Computed values

| compound | system | functional | remark | result |
|---|---|---|---|---|
| clean ruthenium (0001) surface | reaction Ru(acac)2(CO)2 → Ru(acac)2(CO)* + CO* (Ru(acac)2(CO)2 = bis(acetylacetonato)dicarbonylruthenium) at a full inhibitor layer of bis(dimethylamino)dimethylsilane (bound by SiMe2(NMe2)2 → SiC6H17N2* + ½ H2; 1.9 per nm²), supercell area 1.57 nm², p_gas = 10 Pa | transition-state theory on rev-vdW-DF2//r²SCAN+rVV10 | not checked against measurements; from a constrained structure, not a true saddle; the inhibitors move aside, over an unknown barrier; the top may be a constrained point on the way into the layer; the top may be too high; with estimated vibrations | Arrhenius activation energy of the reaction from the adsorbed state (250 °C) 1.87 eV; log10 of the rate constant of the reaction from the adsorbed state in s⁻¹ (250 °C) -6.3; log10 of the reverse rate constant in s⁻¹ (250 °C) -2.2; log10 of the reaction probability per collision (250 °C) -20.1 |
| OH-terminated amorphous SiO2 (4.1 OH nm⁻²) | bis(ethylcyclopentadienyl)ruthenium adsorbed on a full inhibitor layer of (tert-butyl)(dimethylamino)dimethylsilane (bound by SiMe2(tBu)(NMe2) + H* → SiC6H15* + C2H7N; 2.1 per nm²), less one molecule per cell,, supercell area 1.45 nm², p_gas = 10 Pa | transition-state theory on rev-vdW-DF2//r²SCAN+rVV10 | not checked against measurements; one patch of a glass that a learned potential made; the slab has a lower form; with estimated vibrations | log10 of the equilibrium fractional coverage by the intact molecule, ignoring reactions (250 °C) -7.5 |
| clean cobalt (0001) surface | reaction Ru(PhEt)(Et-chd) → Ru(Et-chd)* + PhEt* (Ru(PhEt)(Et-chd) = (1-ethyl-1,4-cyclohexadiene)(ethylbenzene)ruthenium), 1.47 nm² supercell | r²SCAN+rVV10 | this method missed its lab check on barriers; from a constrained structure, not a true saddle | transition-state energy (relative to the separated reactants) -2.11 eV |
| bare W(110) | reaction [C6H5N]H* + MoOCl4 → [C6H5N]MoCl4(OH)* at a full inhibitor layer of aniline (bound by aniline → C6H6N* + ½ H2; 2.7 per nm²), 1.48 nm² cell | r²SCAN+rVV10 | not checked against measurements | transition-state energy (relative to the separated reactants) -2.58 eV; activation barrier (from the adsorbed state) 0.93 eV; reaction energy (from the separated reactants to the adsorbed products) -2.68 eV |
| OH-terminated amorphous Al2O3 (7.2 OH nm⁻²) | reaction O-H* + RuO4 → O-RuO3(OH)*, supercell area 1.11 nm², p_gas = 10 Pa | transition-state theory on r²SCAN+rVV10 | this method missed its lab check on sticking probabilities; includes a surface proton's move; one patch of a glass that a learned potential made; the product can fall back, so it assumes a further step that takes 1 s; the slab has a lower form | log10 of the net rate per site in s⁻¹, ignoring competing reactions (150 °C) -10.2; log10 of the net rate per site in s⁻¹, ignoring competing reactions (250 °C) -10.9; log10 of the net rate per site in s⁻¹, ignoring competing reactions (350 °C) -11.3; log10 of the net rate per site in s⁻¹, ignoring competing reactions (450 °C) -11.6 |
| bare TiN(100) surface | reaction [CH3O3S]* + MoCl5 → Cl* + [CH3O3S]MoCl4* at a full inhibitor layer of methanesulfonic acid (bound by MeSO3H → CH3SO3* + ½ H2; 5.6 per nm²), 1.78 nm² supercell | rev-vdW-DF2//r²SCAN+rVV10 | not checked against measurements; from a constrained structure, not a true saddle; the adsorbed precursor is ionized, so this holds only at about one per cell | activation barrier (from the adsorbed state) 4.67 eV |
| OH-terminated amorphous HfO2 (6.7 OH nm⁻²) | reaction O-H* + Hf(NEtMe)4 → O-Hf(NEtMe)3* + HNEtMe (Hf(NEtMe)4 = tetrakis(ethylmethylamido)hafnium), supercell area 1.19 nm², p_gas = 10 Pa | transition-state theory on ωB97M-V//r²SCAN+rVV10 | r2SCAN+rVV10 missed its lab check on sticking probabilities; an upper limit; crowded by its periodic images; includes a rearrangement of the surface; one patch of a glass that a learned potential made | log10 of the net rate per site in s⁻¹, ignoring competing reactions (150 °C) 4.1; log10 of the net rate per site in s⁻¹, ignoring competing reactions (250 °C) 4.1; log10 of the net rate per site in s⁻¹, ignoring competing reactions (350 °C) 4.0; log10 of the net rate per site in s⁻¹, ignoring competing reactions (450 °C) 4.0 |
| clean copper (111) surface | reaction HfCp(NMe2)3 → C11H22HfN3* + H* (by C-H scission; HfCp(NMe2)3 = (cyclopentadienyl)tris(dimethylamido)hafnium) at a full inhibitor layer of isopropanol (bound by iPrOH → C3H7O* + ½ H2; 3.4 per nm²), 1.48 nm² supercell | r²SCAN+rVV10 | not checked against measurements; the inhibitors move aside, over an unknown barrier | transition-state energy (relative to the separated reactants) 0.52 eV; activation barrier (from the adsorbed state) 1.18 eV; shift of the transition-state energy by the inhibitor (inhibited less uninhibited surface, each at its best site) 1.16 eV |
| β-Si3N4(0001) with 6.0 OH and 6.0 NH per nm², carrying the product of O-H* + Ru(PhEt)(Et-chd) → O-Ru(PhEt)(Et-chd·H)* | H2 adsorbed, 1.50 nm² supercell | r²SCAN+rVV10 | the slab has a lower form | change in the cell's dipole moment on adsorption (positive if its positive end points outward) -0.03 e Å; zero-point correction to the adsorption energy 0.06 eV; harmonic entropy of adsorption (250 °C, 1 bar) -72 J/(mol K) |
| clean molybdenum (110) surface | reaction AlCl3 → AlCl3* (between the inhibitors) at a full inhibitor layer of butanethiol (bound by BuSH → C4H9S* + ½ H2; 5.9 per nm²), less one molecule per cell,, 1.54 nm² supercell | optB88-vdW//r²SCAN+rVV10 | not checked against measurements | reaction energy (from the separated reactants to the adsorbed products) -1.85 eV |
| wz-CoO(0001) with 5.7 bridging OH nm⁻², as a model of the native oxide on cobalt | reaction O-[C6H11]* + Hf(NMe2)4 → O-Hf(NMe2)3* + [C6H11]NMe2* (Hf(NMe2)4 = tetrakis(dimethylamido)hafnium) at a full inhibitor layer of 3-hexyne (bound by hexyne + H* → C6H11*; 2.8 per nm²), supercell area 1.40 nm², p_gas = 10 Pa | transition-state theory on rev-vdW-DF2//r²SCAN+rVV10 | not checked against measurements; from a constrained structure, not a true saddle; other bonds change too; the final products' energy is unknown; this method nearly closes the oxide's gap; with estimated vibrations | log10 of the net rate per site in s⁻¹, ignoring competing reactions (150 °C) -47.0; log10 of the net rate per site in s⁻¹, ignoring competing reactions (250 °C) -39.0; log10 of the net rate per site in s⁻¹, ignoring competing reactions (350 °C) -33.6 |
| Si(100)-(2×1), with one NH2 and one H on each dimer, and every NH2 on the same side of the row | reaction Si-H* + MoCl5 → Si-Cl* + MoHCl4 at a full inhibitor layer of butanethiol (bound by BuSH + NH2* → C4H9S* + NH3; 3.4 per nm²), 1.18 nm² cell, gas at 10 Pa | transition-state theory on optB88-vdW//r²SCAN+rVV10 | not checked against measurements; from a constrained structure, not a true saddle; the true top may be higher; with estimated vibrations | log10 of the net rate per site in s⁻¹, ignoring competing reactions (250 °C) 0.2; log10 of the net rate per site in s⁻¹, ignoring competing reactions (400 °C) -0.3; log10 of the net rate per site in s⁻¹, ignoring competing reactions (550 °C) -0.6 |